Simulation summary

monoclinic K2NiPbO4 (P2/m, monoclinic), AFM, alternating (100) planes / GAM / net magnetic moment μ 0.00 μB/atom
orthorhombic MnFeCo2Ni (Fmm2, orthorhombic), +2.4% biaxial strain in (001), no Poisson relaxation / GGA-PBEsol / net magnetic moment μ 1.55 μB/atom
monoclinic NiNa2CuO4 (P2/m, monoclinic) / PBEsol+SOC / net magnetic moment μ 0.32 μB/atom
orthorhombic Co7Ni5 (Pmm2, orthorhombic) / HSE (remark: doubtful: the cell isn't fully relaxed) / net magnetic moment μ 1.59 μB/atom